1. metal-ferroelectric-metal stack of (001)-oriented Pca2_1 HfO2 and Co-terminated CoSi2(001) at zero bias, 8 cation planes thick, fluorite-type CoSi2 strained to fit the film, abrupt single-domain model, polarization counted from cubic fluorite, polarized from bottom to top, with one O moved from the film's outermost layer into the electrode at the bottom interface, one per 52 Å², neutral cell: r2SCAN+rVV10 (remark: not checked against measurements; the electrode is strained by up to 5.6%) defect-induced change in total Bader electron population of the bottom electrode's host atoms -0.95, defect-induced Bader electron gain of the top electrode's own atoms 0.25, Bader charge, displaced O atom -1.54 e, z-depth of the moved O relative to the electrode's first metal plane (positive into the electrode) 1.13 Å
2. Ge(100)-(2×1) with each dimer capped by two H, one per atom, plus 18.8 adsorbed O per nm², A = 1.28 nm² per surface cell: r2SCAN+rVV10 (remark: a rebuilt layer, which a real surface needn't reach; this method missed its lab check on level shifts) shift of the vacuum level from the unmodified surface, relative to the potential deep in the slab 1.69 eV
3. substrate-free Hf0.5Zr0.5O2 film with a thickness of 6 cation layers, cut parallel to the (001) plane of the polar Pca21 crystal, polarization parallel to c, Hf and Zr on alternate planes, 1×2 cell, 2 × (OH⁻ added at the polarization's positive face, H⁺ added at its negative face), 2 Sm substituting Hf and 1 O vacancy per 53 Å² cell, dopants in the outermost cation layer at the polarization's positive face: PBEsol on r2SCAN+rVV10 geometries (remark: not checked against measurements; includes a lasting rearrangement of the host) solution energy of samarium for host + bixbyite Sm2O3 → Sm-doped host + monoclinic HfO2 -0.458 eV per Sm
4. CH2CN on the (001) face of Al/Cu-terminated η2-CuAl in the b < c < a setting: r2SCAN+rVV10//rev-vdW-DF2 (remark: the same calculation in rev-vdW-DF2 missed its lab check) ΔE_f (vs. CH4(g), NH3(g), H2(g)) 2.41 eV
5. RhH(CO)4(a) → RhH(CO)3(a) + CO(a) on hydrogen-precovered rhodium (111) at 9.9 H nm⁻², lateral cell area: 1.01 nm²: harmonic transition-state theory on rev-vdW-DF2 (remark: this method missed its lab check on clean surfaces' barriers; an adsorbed state may be short-lived; it may split as it lands; may be too fast, as any rise to the separated fragments isn't counted) log10(k_1/s⁻¹), forward step, T = 200 °C 12.4, log10(k_1/s⁻¹), forward step, T = 300 °C 12.5, log10(k_1/s⁻¹), forward step, T = 400 °C 12.5
6. BeTe (space group F-43m), in shear on (111) along [1-10], other stresses relaxed: r2SCAN minimum acoustic wave modulus ρv_min² (35% shear strain) 4.0 GPa
7. a single Mo adatom at a B step (with a triangular microfacet) of Ag(111): transition-state theory on RPBE with r2SCAN+rVV10's prefactor (remark: the same calculation in r2SCAN+rVV10 missed its lab check on barriers; the adatom is metastable, as it's lower once it enters or rearranges the surface; only a scale, as the barrier is under 3 kT) per-path rate constant for adatom hopping on the terrace at 25 °C 5.8e+11 s⁻¹, per-path rate constant for adatom hopping on the terrace at 100 °C 6.6e+11 s⁻¹, per-path rate constant for adatom hopping on the terrace at 250 °C 7.7e+11 s⁻¹, per-path rate constant for adatom hopping on the terrace at 400 °C 8.3e+11 s⁻¹
8. bare AlN(10-10), C atom (in C4H10Al; bonded to 2 H, C and Al) of reacted AlEt3 (split into C4H10Al (on Al and N) and C2H5 (on Al)), coverage 1.08 per nm²: r2SCAN ΔSCF on r2SCAN+rVV10 geometries (remark: not checked against measurements; other products may be lower) C 1s BE shift from C bound to 2 H, C and Al in gas-phase TEAl -0.31 eV, initial-state part of the C 1s binding-energy shift relative to C bonded to 2 H, C and Al in gaseous AlEt3 0.83 eV, final-state part of the C 1s CLS vs. C bonded to 2 H, C and Al in gas-phase triethylaluminum -1.14 eV
9. Ga-Zn-O in the amorphous phase (Ga:Zn at. ratio 1:1), O atom (neighbours Ga at 1.85 Å (which has 4 O), Ga at 1.91 Å (4 O), Zn at 2.11 Å (4 O); 1.55 Å from the defect) at an O vacancy (charge +2; the missing O was bonded to 2 Ga and 2 Zn; nearest metals Ga at 1.8 Å, Ga at 2.0 Å, Zn at 2.1 Å, Zn at 2.6 Å and Zn at 3.4 Å), broadening width 1 eV, energies corrected to reproduce the experimental peak in ZnO: r2SCAN with a full core hole (remark: not checked against measurements; a learned potential made the glass) O K-edge absorption cross section at the 1st of 3 peaks 1.36 Mb, peak absorption cross section at the oxygen K edge (2nd peak out of 3) 0.53 Mb, photoabsorption cross-section σ at the 3rd of 3 O K-edge peaks 0.36 Mb
10. amorphous Ga-Zn oxide (Ga:Zn = 5:1), Ga atom (bonded to 4 O; 3.18 Å from the defect) at interstitial H (charge +1; as a hydroxyl; nearest metals Ga at 2.3 Å, Ga at 2.8 Å, Ga at 2.9 Å, Zn at 2.9 Å and Ga at 3.1 Å): r2SCAN (remark: not checked against measurements; a learned potential made the glass; without the cell's charged background, about 0.2 eV higher per unit of positive charge; with the core hole its sign may differ) Ga 1s binding energy shift without final-state effects, relative to the Ga average in the defect-free film 0.09 eV, Ga 1s binding energy shift without final-state effects, relative to the same atom in the absence of the defect 0.04 eV
11. cubic Si (space group Fd-3m), Ir_Si at a 60-degree perfect dislocation, Burgers vector 1/2⟨110⟩, line along ⟨110⟩, glide plane (111), core structure: glide set, with a 5/7 ring and its core atoms paired along the line, one defect per 15.4 Å of line: HSE06 on r2SCAN geometries (remark: not checked against measurements) ground-state charge of the core-segregated defect with E_F at the middle of the band gap -1 e, stable q (bulk site, E_F − E_V = E_g/2) 1 e, (0/-1) transition level above the bulk valence band maximum for the defect at the dislocation core 0.45 eV, Fermi level above the bulk VBM at which the defect in the bulk changes between charge states +1 and 0 0.61 eV, Fermi level above the bulk VBM at which the defect in the bulk changes between charge states 0 and -1 0.93 eV
12. amorphous Ga-Zn oxide (Ga:Zn = 2:1), O atom (neighbours Ga at 1.84 Å (which has 4 O), Ga at 1.87 Å (4 O), Zn at 1.93 Å (4 O)), defect-free, quenched sample 5, 1 eV broadening, energy scale calibrated to ZnO's measured peak: r2SCAN with a full core hole (remark: not checked against measurements; a learned potential made the glass) O K-edge absorption cross section at the 1st of 2 peaks 1.13 Mb, peak absorption cross section at the oxygen K edge (2nd peak out of 2) 0.89 Mb
13. F-doped silicon oxide (SiOF) with 7 at.% F (amorphous Si36F8O68 model), reaction Si-O + HBr → Si-Br + H-O of one molecule with one Si-O bond, attack on Si bonded to 4 O, cleaving one typical 1.62 Å bond to O that bridges 2 Si at 150°: r2SCAN+rVV10 (remark: the glass is a bond-switching model) zero-point vibrational energy correction for the pre-reactive complex with respect to the separated molecule and glass 0.05 eV, ZPE-corrected minus uncorrected reaction energy (both measured from the free gas and the empty glass) 0.14 eV
14. the reaction Si2Cl6* → SiCl2SiCl3* + Cl* on Si-terminated C54-TiSi2(111) precovered with 8.8 CH3 per nm², 1.36 nm² cell: harmonic transition-state theory on RPBE//rev-vdW-DF2 (remark: the surface itself rearranges; may include a further rebuilding of the surface; the barrier may be too low, as DFT didn't follow the whole path; may be too fast, as any rise to the separated fragments isn't counted; the reactant is unbound in this method, so this means little) log10(k_1/s⁻¹), forward step, T = 200 °C -13.8, log10(k_1/s⁻¹), forward step, T = 300 °C -9.2, log10(k_1/s⁻¹), forward step, T = 400 °C -5.9
15. subsurface fluorine occupying an interstitial position in Sc-terminated ScSi(010), axis convention c < a < b, Γ_F = 1.7 nm⁻², preferred site 0–2.15 Å deep: rev-vdW-DF2 (remark: run without spin, though it may be magnetic; metastable, as a structure with a displaced host atom lies lower) maximum displacement of the host atoms 0.49 Å, strain energy in the host matrix 1.28 eV
16. phosphorus adatom on ruthenium (0001): transition-state theory on PBEsol with r2SCAN+rVV10's prefactor (remark: the same calculation in r2SCAN+rVV10 missed its lab check on barriers) k_hop per path along the easiest direction (T = 25 °C) 93000 s⁻¹, k_hop per path along the easiest direction (T = 100 °C) 3.5e+06 s⁻¹, k_hop per path along the easiest direction (T = 250 °C) 2.1e+08 s⁻¹, k_hop per path along the easiest direction (T = 400 °C) 2.1e+09 s⁻¹
17. rutile SnO2(110), hydroxylated with 4.7 terminal OH/nm² and 4.7 bridging OH/nm², reaction OH* + tBuOH → OtBu* + H2O (surface group's replacement), lateral cell area of 1.29 nm²: r2SCAN+rVV10 (remark: sensitive to the slab's thickness) Sn-O bond length of the newly formed bond in the product 2.04 Å
18. conversion of surface-bound Zn(C2H5)2 and WOCl4 into surface-bound Zn(C2H5)2Cl and WOCl3 on W(110): rev-vdW-DF2 (remark: this method puts whole depositions too far uphill; a bond is so stretched that an adsorbate may be little more than its pieces) ΔE_rxn (species adsorbed separately) 0.46 eV
19. amorphous In-Ga-Zn oxide (In:Ga:Zn = 2:3:1), O atom (neighbours Ga at 1.82 Å (which has 4 O), Ga at 1.87 Å (4 O), Ga at 2.00 Å (4 O); 2.47 Å from the defect) at an O vacancy holding one H (charge -1; as H on metal; the missing O was bonded to 1 In, 2 Ga and 1 Zn; nearest metals In at 1.6 Å, Ga at 2.0 Å, Ga at 2.1 Å, Zn at 2.7 Å and Ga at 3.5 Å): LAK on r2SCAN geometries (remark: such values missed their lab check; a learned potential made the glass; it may ionize in a larger cell; metals trap two of the electrons, and in HSE06 such forms are almost never as stable as charge +1) ¹⁷O quadrupolar coupling constant C_Q 5.49 MHz, electric-field-gradient (EFG) asymmetry η 0.76
20. In-Zn-O in the amorphous phase (In:Zn at. ratio 5:1), O atom (bonded to 4 In; 2.66 Å from the defect) at an O vacancy (charge +2; the missing O was bonded to 4 In; nearest metals In at 2.4 Å, In at 2.4 Å, In at 2.5 Å, In at 2.6 Å and Zn at 3.7 Å): HSE06 on r2SCAN geometries (remark: such values missed their lab check; a learned potential made the glass) ¹⁷O quadrupolar coupling constant C_Q 2.35 MHz
21. amorphous phase of La2Si2O7, reaction La-O + H2S → La-SH + H-O of one molecule with one La-O bond, for the bond with the lowest-energy transition state found: r2SCAN on r2SCAN+rVV10 geometries (remark: barely checked against measurements; a learned potential made the glass; probably about 0.2 eV too low, to judge by coupled cluster on molecules; the search is unsure in glasses with a metal; the molecule may have easier ways to react; the attacked bond doesn't fully break) ΔE‡ relative to the molecule's lowest minimum beside the bond 0.18 eV
22. aqueous conversion of [Ti(C6H4O2)(OH)(H2O)4]⁺ (pentagonal bipyramidal, singlet, ligand bound by 2 phenolic O) to [Ti(C6H4O2)(OH)(H2O)3]⁺ (octahedral, singlet, ligand bound by 2 phenolic O), balanced by liquid water; ligand, in any protonation state: catecholate: LC-ωPBE-D3(BJ)/SMD//B3LYP-D4 with no outer waters (remark: not checked against measurements) ΔG⦵ at 25 °C -17.1 kJ/mol
23. wurtzite-structure Al0.75Sc0.25N with 6.25% cation-site occupancy by zirconium and 2.08% charge-compensating metal-site vacancies, (0001) film under -2% biaxial strain, one quasirandom Al32Sc12Zr3N48 supercell, lowest of the unconstrained polarization-reversal paths found, 48 f.u. reversed: r2SCAN+rVV10 cell volume per cation at the saddle point 22.71 Å³, c/a (TS) 1.585, theoretical VBM–CBM gap (at the transition state) 2.50 eV
24. orthorhombic PtSi (space group Pnma), freestanding 1.79 nm thick membrane with (001) surface orientation, made, 24 atomic planes, both surfaces ending in Si 0.66 Å above the adjacent Pt plane as cut: PBEsol on rescaled r2SCAN geometries (remark: this method missed its lab check on elements' work functions) electron work function 4.81 eV